Simulation summary

r2SCAN run on AgScIrPt [F-43m] finished: density of states within about 0.2 eV of the Fermi level = 0.519 states/eV per atom, mean Fermi velocity = 5.706 10⁵ m/s, Drude plasma energy (mean over directions) = 5.649 eV, resistivity times mean free path, ρλ (mean over directions) = 10.08 10⁻¹⁶ Ω m²
WC run on V3W5 [P4/mmm] finished: density of states within about 0.2 eV of the Fermi level = 0.527 states/eV per atom
PBEsol run on WTiPd4 [P4/mmm] finished: density of states within about 0.2 eV of the Fermi level = 0.828 states/eV per atom, shear modulus (Hill average) = 82.19 GPa, Young's modulus (Hill average) = 218.1 GPa, elastic constant C11 = 338.7 GPa, elastic constant C12 = 119.6 GPa, elastic constant C13 = 167.2 GPa
optB88-vdW run on AgGeSiP3 [Cm] finished: density of states within about 0.2 eV of the Fermi level = 0.092 states/eV per atom